DFT results

Crystal	Method	Remark	Result
one W atom on suspended graphene with a tetravacancy of one C and its three nearest neighbours, mono-H-terminated at all 6 rim atoms	rev-vdW-DF2 on r²SCAN+rVV10 geometries	the same calculation in r2SCAN+rVV10 missed its lab check	saddle-point energy for permeation relative to the free atom -2.12 eV; saddle-point energy for permeation through the sheet, relative to an adatom on the pristine sheet -1.44 eV
one iron atom on an unsupported, defect-free monolayer of 1T-HfS2	r²SCAN+rVV10	this method missed its lab check; may not be converged	saddle-point energy for permeation relative to the free atom -0.39 eV; transition-state energy of through-layer migration, bulk iron as reference 4.49 eV
Mo/1T-ZrS2 monolayer with one upper-face S monovacancy (one Mo atom, no substrate)	RPBE on r²SCAN+rVV10 geometries	the same calculation in r2SCAN+rVV10 missed its lab check; the top is a crossing of two electronic states	saddle-point energy for permeation relative to the free atom -1.39 eV; saddle-point energy for permeation through the sheet, relative to an adatom on the pristine sheet 2.24 eV
single W atom adsorbed on a free-standing 1H-MoS2 monolayer containing one substitutional Nb at one Mo site	rev-vdW-DF2 on r²SCAN+rVV10 geometries	the same calculation in r2SCAN+rVV10 missed its lab check; the path crosses beside the opening	saddle-point energy for permeation relative to the free atom -2.06 eV; saddle-point energy for permeation through the sheet, relative to an adatom on the pristine sheet 0.07 eV
W/1T-HfSe2 monolayer with one upper-face Se monovacancy (one W atom, no substrate)	r²SCAN+rVV10	this method missed its lab check; may not be converged	saddle-point energy for permeation relative to the free atom -2.73 eV; transition-state energy of through-layer migration, bulk tungsten as reference 5.63 eV; saddle-point energy for permeation through the sheet, relative to an adatom on the pristine sheet 1.30 eV
Mn/1T-PtSe2 monolayer with one upper-face Se monovacancy (one Mn atom, no substrate)	HSE06+rVV10 on r²SCAN+rVV10 geometries	the same calculation in r2SCAN+rVV10 missed its lab check; the top is a crossing of two electronic states	saddle-point energy for permeation relative to the free atom -1.97 eV; saddle-point energy for permeation through the sheet, relative to an adatom on the pristine sheet -0.22 eV
isolated V atom on substrate-free 1T-HfSe2 single layer with a cross-layer Se vacancy pair on nearest-neighbour top and bottom sites	RPBE on r²SCAN+rVV10 geometries	the same calculation in r2SCAN+rVV10 missed its lab check; the top is a crossing of two electronic states; the empty opening is metastable	saddle-point energy for permeation relative to the free atom -2.34 eV; saddle-point energy for permeation through the sheet, relative to an adatom on the pristine sheet 0.66 eV
GaS monolayer, free-standing, with one top-side S point vacancy and one Zn atom	HSE06+rVV10 on r²SCAN+rVV10 geometries	the same calculation in r2SCAN+rVV10 missed its lab check; may not be converged	saddle-point energy for permeation relative to the free atom 1.28 eV; saddle-point energy for permeation through the sheet, relative to an adatom on the pristine sheet 1.43 eV
one Ti adatom on 6% biaxially tensile-strained free-standing monolayer 1H-MoS2 with two S vacancies, one on each face, as near as they can be	r²SCAN+rVV10	this method missed its lab check; the saddle is unconfirmed	saddle-point energy for permeation relative to the free atom -4.68 eV; transition-state energy of through-layer migration, bulk titanium as reference 0.19 eV; saddle-point energy for permeation through the sheet, relative to an adatom on the pristine sheet -1.25 eV
single Li atom on freestanding 1H-WSe2 monolayer with one Se vacancy in the top Se layer	HSE06+rVV10 on r²SCAN+rVV10 geometries	the same calculation in r2SCAN+rVV10 missed its lab check; the path crosses beside the opening	saddle-point energy for permeation relative to the free atom 1.39 eV; saddle-point energy for permeation through the sheet, relative to an adatom on the pristine sheet 2.57 eV
GaS monolayer, free-standing, with one top-side S point vacancy and one Pt atom	rev-vdW-DF2 on r²SCAN+rVV10 geometries	the same calculation in r2SCAN+rVV10 missed its lab check; the path crosses beside the opening	saddle-point energy for permeation relative to the free atom -2.95 eV; saddle-point energy for permeation through the sheet, relative to an adatom on the pristine sheet 0.59 eV
one Ni adatom on 6% biaxially tensile-strained free-standing monolayer 1H-MoS2 with two S vacancies, one on each face, as near as they can be	rev-vdW-DF2 on r²SCAN+rVV10 geometries	the same calculation in r2SCAN+rVV10 missed its lab check; the saddle is unconfirmed; a lower path may be missing	saddle-point energy for permeation relative to the free atom -5.05 eV; saddle-point energy for permeation through the sheet, relative to an adatom on the pristine sheet -1.36 eV
one Zr adatom on a free-standing one-layer h-BN sheet with a single B vacancy whose 3 rim atoms are O in place of the host atoms	HSE06+rVV10 on r²SCAN+rVV10 geometries	the same calculation in r2SCAN+rVV10 missed its lab check; the highest hop lies on one face, not in the crossing	saddle-point energy for permeation relative to the free atom -0.08 eV; saddle-point energy for permeation through the sheet, relative to an adatom on the pristine sheet 1.03 eV
Ru adatom on porous free-standing graphene lacking one six-atom ring, the 6 dangling-bond edge atoms each capped by one H	r²SCAN+rVV10	this method missed its lab check; a lower path may be missing; an electronic state is unsure	saddle-point energy for permeation relative to the free atom -0.80 eV; transition-state energy of through-layer migration, bulk ruthenium as reference 5.87 eV; saddle-point energy for permeation through the sheet, relative to an adatom on the pristine sheet 0.63 eV
single Fe atom adsorbed on a free-standing 1H-MoS2 monolayer containing one substitutional Nb at one Mo site	rev-vdW-DF2 on r²SCAN+rVV10 geometries	the same calculation in r2SCAN+rVV10 missed its lab check; the path crosses beside the opening	saddle-point energy for permeation relative to the free atom -1.01 eV; saddle-point energy for permeation through the sheet, relative to an adatom on the pristine sheet 1.27 eV
one Ti atom on free-standing monolayer GaS with one S vacancy in the upper face	rev-vdW-DF2 on r²SCAN+rVV10 geometries	the same calculation in r2SCAN+rVV10 missed its lab check	saddle-point energy for permeation relative to the free atom -2.39 eV; saddle-point energy for permeation through the sheet, relative to an adatom on the pristine sheet -0.97 eV